First-principles data

compound & symmetry & functional & remark & highest Γ-point phonon frequency [cm^-1] \\
\hline
V4Pt5Au & P4/mmm & PET-OMAD-S (machine-learned potential) & without LO-TO splitting & 314 \\
VGeSb & P4/nmm & PET-OMat-S (machine-learned potential) & without LO-TO splitting & 295 \\
ScHf2Zn9 & C2/m & PBEsol & without LO-TO splitting & 284 \\
Cd₂SnSiP₄ & #82 & PBEsol & without LO-TO splitting & 453 \\
AlPSiS & #156 & rVV10 & without LO-TO splitting & 509 \\
MoAlN₂ & #156 & SevenNet-l3i5 (machine-learned potential) & without LO-TO splitting & 732 \\
Sr₃CaZn₂ & #99 & PBEsol & without LO-TO splitting & 152 \\
Ta₃Nb₄ & #139 & PBEsol & without LO-TO splitting & 207 \\
Sr2PdGe2 & C2/m & PBEsol & without LO-TO splitting & 240 \\
La₂CuSi & #160 & PET-OMAD-S (machine-learned potential) & doubtful: it relaxed to a cell whose proportions differ from the given one's by over 8%; without LO-TO splitting & 297 \\
Hf₂Ni₄ZnAl & #164 & PET-OMat-S (machine-learned potential) & without LO-TO splitting & 356 \\
ZrNi₅B₂ & #71 & PBEsol & without LO-TO splitting & 569 \\
AuAg₂SiSe₄ & #121 & PET-MAD-S 1.6 (machine-learned potential) & without LO-TO splitting & 377 \\
Ru₄FeIr₄ & #139 & r²SCAN & doubtful; without LO-TO splitting & 225 \\
MoNiB2 & Pnma & MACE-MPA-0 (machine-learned potential) & without LO-TO splitting & 762 \\
InGa₂As₂Sb & #44 & MACE-MPA-0 (machine-learned potential) & without LO-TO splitting & 233 \\